Simulation summary

At the PBEsol level, Ag4TeS7 (P1) shows an average volume per atom of 21.4 Å^3/atom.
According to HSE06, SrCuSn (P6₃/mmc) has an average volume per atom of 27.7 Å^3/atom.